Simulation summary

ferroelectric orthorhombic (Pca2_1) HfO2 with 3.12% uncompensated oxygen vacancies (per O site), single-domain (001)-oriented film, 0% biaxial strain, Hf32O62 supercell, axis 1 along the long axis, axis 3 along the polarization referenced to fluorite; r2SCAN+rVV10 (remark: not checked against measurements); C44: 98 GPa; C55: 99 GPa; C66: 141 GPa
Pca2_1 ZrO2:(Y,Sc) with 3.12% Y and 3.12% Sc on the cation sublattice and 1.56% charge-compensating V_O on the O sublattice, fully relaxed, one Zr30YScO63 special quasirandom structure (SQS), single-domain, x_1 along the long axis and x_3 along P, with P referenced to fluorite; DFT (PBEsol) (remark: not checked against measurements); C44: 76 GPa; C55: 76 GPa; C66: 109 GPa